DFT results

a-InGaZnO4 (cooling rate 270 K/ps), Zn atom (bonded to 4 O at 1.95 to 2.04 Å), melt-quench model no. 1, without defects by LAK on r2SCAN geometries (remark: such values missed their lab check; a learned potential made the glass) => ⁶⁷Zn NMR quadrupolar coupling parameter C_Q 12.9 MHz
non-crystalline SiO2 carrying 4.1 fluorine atoms per nm² of surface, surface F atom (bonded to Si, and to Hf of the adsorbate; 0.5 Å below the adsorbate-free surface's top heavy atom) beside intact adsorbed HfCl4, surface concentration Γ = 0.69 nm⁻² by r2SCAN on r2SCAN+rVV10 geometries (remark: one small patch, and a learned potential made the glass; the surface is metastable, as it has a lower form) => ground-state partial charge on F from Bader analysis -0.85 e, atoms-in-molecules (AIM) charge on F with the core vacancy present and its charge counted -0.03 e